Simulation summary

* SrCo4Ga8 (I4/mmm): r²SCAN ρλ along the worst axis 18.6 ×10⁻¹⁶ Ω m², spin polarization P of the electric current 66 %
* Hf7 O16 Si1 (#1): r2SCAN shifted to the HSE06 gap refractive index at 589 nm in a direction 43° from the a axis 2.03, refractive index at 589 nm for light polarized at 47° to b 2.08, index of refraction at 589 nm for light polarized 13° from the c-axis 2.09
* Be2 F8 Na1 Tl3 (#164): r²SCAN theoretical bandgap 4.56 eV
* VZnAl2 (P4/mmm): r²SCAN elastic shear modulus 85.5 GPa, elastic modulus (E) 203 GPa, lateral contraction ratio ν 0.19, mass density 4.90 g/cm³, bulk modulus B 109 GPa, Ranganathan–Ostoja-Starzewski anisotropy index 0.14